Within transition-state theory on optB88-vdW//r2SCAN+rVV10, the reaction N-H* + Hf(MeCp)2Me2 → N-Hf(MeCp)2Me* + CH4 (Hf(MeCp)2Me2 = dimethylbis(methylcyclopentadienyl)hafnium) at a full inhibitor layer of acetic acid (bound by AcOH + NH2* → C2H3O2* + NH3; 4.3 per nm²), less one molecule per cell, on amorphous Si3N4 with 4.3 NH2 and 4.3 NH per nm² (1.16 nm² cell, gas at 10 Pa) (remark: not checked against measurements; crowded by its periodic images; its edge-sharing tetrahedra may be unusually reactive; one patch of a glass that a learned potential made; the slab has a lower form; with estimated vibrations) is found to have a lg(k/s⁻¹) for the reaction starting from the adsorbed state, 250 °C of -5.9.